First-principles data

clean (110) facet of W, pentakis(dimethylamido)tantalum adsorbed on a full inhibitor layer of aniline (bound by aniline → C6H6N* + ½ H2; 2.7 per nm²), 1.48 nm² cell, gas at 10 Pa; transition-state theory on optB88-vdW//r2SCAN+rVV10 (remark: not checked against measurements; with estimated vibrations); log10 of the equilibrium fractional coverage of the molecular (non-dissociated) precursor state at 250 °C, ignoring its reactions: -4.9
amorphous HfO₂ surface with an OH density of 6.7 nm⁻², reaction [C3H4F3S]* + HfCl4 → Cl* + [C3H4F3S]HfCl3 at a full inhibitor layer of CF3C2H4SH (bound by CF3C2H4SH + OH* → C3H4SF3* + H2O; 3.3 per nm²), less one molecule per cell,, 1.19 nm² cell, gas at 10 Pa; transition-state theory on r2SCAN+rVV10 (remark: not checked against measurements; from a constrained structure, not a true saddle; in the adsorbed product the ligand only bridges to the surface; one patch of a glass that a learned potential made; the constraint may raise the top; the products lie above the transition state; with estimated vibrations); log10(r_net / s⁻¹) per site at 150 °C, competing reactions neglected: -7.2; log10(r_net / s⁻¹) per site at 250 °C, competing reactions neglected: -2.9; log10(r_net / s⁻¹) per site at 350 °C, competing reactions neglected: -0.8
TiN(111), with a full layer of O in the places of the next N, and H on one O in three, carrying the product of O-H* + Mo(MeCp)(CO)2(NO) → O-Mo(CO)2(NO)* + MeCpH, H2 adsorbed, 0.93 nm² cell; r2SCAN+rVV10 (remark: not checked against measurements); molecular E_ads, negative for exothermic adsorption: -0.11 eV
amorphous SiO₂ surface with an OH density of 4.1 nm⁻², HfCl4 adsorbed on a full inhibitor layer of benzoic acid (bound by PhCOOH + OH* → C7H5O2* + H2O; 3.4 per nm²), 1.45 nm² cell, gas at 10 Pa; transition-state theory on HSE06-D3(BJ)//r2SCAN+rVV10 (remark: not checked against measurements; one patch of a glass that a learned potential made; the slab has a lower form; with estimated vibrations); log10 of the equilibrium fractional coverage of the molecular (non-dissociated) precursor state at 250 °C, ignoring its reactions: -3.6
clean (0001) facet of Ru, reaction CoCp2 → Co(C5H5)* + C5H5* (CoCp2 = bis(cyclopentadienyl)cobalt) at a full inhibitor layer of butanethiol (bound by BuSH → C4H9S* + ½ H2; 5.7 per nm²), less one molecule per cell,, 1.57 nm² cell, gas at 10 Pa; transition-state theory on r2SCAN+rVV10 (remark: not checked against measurements; an upper limit; from a constrained structure, not a true saddle; the final products' energy is unknown; the true top may be higher; with estimated vibrations); log10(r_net / s⁻¹) per site at 150 °C, competing reactions neglected: -11.6; log10(r_net / s⁻¹) per site at 250 °C, competing reactions neglected: -9.6; log10(r_net / s⁻¹) per site at 350 °C, competing reactions neglected: -8.2